Calculated properties

monoclinic TiHfSi₂ (#11) was studied in PBEsol, where its E_form equals -0.86 eV atom⁻¹.

Within PW91, B2AsSb (P3m1) (-2.4% biaxial strain in the (0001) plane, other dimensions held) (remark: without LO-TO splitting) is found to have a top zone-centre optical mode of 669 cm⁻¹.

Within PBEsol, Cr2FeRuN (P4/mmm) is found to have a mean atomic volume of 10.4 Å^3/atom.

cubic SnNiAg₂ (#216) was studied in MACE-MPA-0 (machine-learned potential), where its Hill-averaged shear modulus GH equals 17.06 GPa, its Young's modulus (Voigt–Reuss–Hill average) equals 48.38 GPa, its stiffness matrix element C11 equals 105.0 GPa, its stiffness matrix element C12 equals 95.55 GPa, its stiffness matrix element C44 equals 37.19 GPa and its isotropic Poisson ratio (VRH) equals 0.418.

trigonal Hg₂AsBr (#156) was studied in r2SCAN, where its DOS near EF (about ±0.2 eV) equals 0.134 states/eV per atom.

Within PBE, monoclinic HfSi₃O₈ (#3) (biaxial ε∥ = -0.75%, (001) plane) is found to have a total energy per atom referenced to zero strain of 1.723 meV per atom and a half-trace of the in-plane stress tensor (compression negative) of -3.949 GPa.

Within LDA, rhombohedral Hf₂CN (#166) is found to have a length of lattice vector a of 3.201 Å, a c-axis length of 15.68 Å, a mass per unit volume of 13.71 g/cc and a mean distance to the closest neighbouring atom of 2.259 Å.

Within PBE, monoclinic TaVO₄ (#4) (remark: doubtful) is found to have a highest spin moment of any atom of 1.787 Bohr magnetons.

Within PBE, orthorhombic CuSeS (#29) (biaxial ε∥ = +3%, (001) plane) is found to have a maximum distance from Se to its first-shell neighbors of 2.217 Å and a lattice strain Δd/d0 of the (001) planes of -3.012 %.

Within PET-OMAD-S (machine-learned potential), TaNbMoP3 (P-6) (remark: without LO-TO splitting) is found to have a top zone-centre optical mode of 381 cm⁻¹.

Within LDA, hexagonal SbB₇N₈ (#187) (remark: doubtful: it includes the strain energy of another functional's geometry) is found to have an E_form of -0.02 eV atom⁻¹.

In3NPAs (P3m1) was studied in revPBE, where its Debye temperature (elastic) equals 251.1 K.

Within HSE06, HfZr2TiO8 (P-42m) is found to have a computed E_gap of 5.07 eV.

Within PBE0@PBE, willemite-II silicon nitride (4 GPa) is found to have a computed E_gap of 6.27 eV. As measured, Si3N4 (amorphous) at ambient pressure has a band gap of 5.0 eV (approximate value).

Within PBEsol, rhombohedral MoW (#166) (6 GPa) is found to have a mean atomic volume of 15.6 Å^3/atom.

Within r2SCAN, orthorhombic Ni₅Pt₄Fe₃ (#47) is found to have a DOS near EF (about ±0.4 eV) of 0.624 states/eV per atom, a spin polarization ratio near the Fermi energy of -52.36 % and a highest spin moment of any atom of 3.354 Bohr magnetons.